DFT results

Within r²SCAN, KTaWO6 (potassium tantalum tungsten oxide) [P41] is found to have a net spin moment of 0.0 Bohr magnetons per atom. Within r²SCAN, U2BC2 [I4/mmm] is found to have a calculated density of 12.92 g/cm3, a cohesive energy of 6.89 eV atom⁻¹ and a density of states at the Fermi energy of 0.671 per eV per atom. Within GGA-PBE, FeTa3O6 (iron tantalum oxide) [P63/mcm] is found to have a net spin moment of 0.0 Bohr magnetons per atom. Cs3AuC4 (cesium gold carbide) [I4/mmm] was studied in HSE, where its net spin moment equals 0.0 Bohr magnetons per atom.